Computed values

The (001) surface of Nb3WMo2 [Imma] (6.8 Å film) was studied in DFT-PBEsol, where its specific surface energy equals 3.04 J/m2.
Within hybrid DFT (HSE06), neutral v_P (site 6 of 7) in InGa2Al4P7 [Imm2] (28-site supercell) is found to have a calculated largest energy gap near the Fermi level of 1.049 eV and a calculated HOMO-LUMO gap of 0.000 eV.